Simulation summary

| Crystal | System | Method | Remark | log10 of the upper limit to the rate constant in s⁻¹ at 300 °C in 100 Pa of N2 |
|---|---|---|---|---|
| the gas-phase reaction Ru(CH2CHCHCH2)(PhEt) → Ru(PhEt) + CH2CHCHCH2 | PhEt: ethylbenzene | a collision-limit estimate on PBE0-D3(BJ) with Lindemann falloff | not checked against measurements; the products need a change of spin | -10.8 |